First-principles data

Crystal & Symmetry & Case & Method & Remark & Result \\
\hline
gas-phase dissociative ionization e⁻ + Ti(MeCp)H3 → Ti(MeCp)H2⁺ (rearranged) + H + 2 e⁻ & - & - & ωB97M-V//ωB97X-D3(BJ) & not checked against measurements; unsure, as CCSD(T) disagrees & 0 K thermochemical limit for the reaction 8.62 eV \\
BN & F-43m & Mg on B's site next to a vacancy of N, charge -1, spin 1/2, about Cs symmetry, nucleus: N with 4 B at 1.54 to 1.58 Å, 1.54 Å from the atom with the most spin, mean of 2 alike & HSE06 hybrid DFT & - & spin-up minus spin-down p occupation in the atom's PAW sphere 0.010 electrons \\
individual manganese atom adsorbed on the (110) surface of molybdenum under an equibiaxial compressive strain of 1.5% & - & - & transition-state theory on PBEsol with r²SCAN+rVV10's prefactor & not checked against measurements & k$_{hop}$ per path along the easiest direction (T = 25 °C) 1.5e+07 s⁻¹; k$_{hop}$ per path along the easiest direction (T = 100 °C) 1.7e+08 s⁻¹; k$_{hop}$ per path along the easiest direction (T = 250 °C) 2.5e+09 s⁻¹; k$_{hop}$ per path along the easiest direction (T = 400 °C) 1.1e+10 s⁻¹ \\
otherwise H-covered Si(110) & - & band of the Si-C stretch of CH3 bonded to Si (one mode per cell) at the reacting site after the step Ga(CH3)3(g) → Ga(CH3)2* + CH3* (at two bonded surface atoms (bare Si and bare Si)), 1.3 nm² cell & rev-vdW-DF2 & the product may have lower forms & harmonic frequency 660 cm^-1 \\